DFT results

## matlockite PbClF
r²SCAN+rVV10 results
net moment: 0.0 μB per atom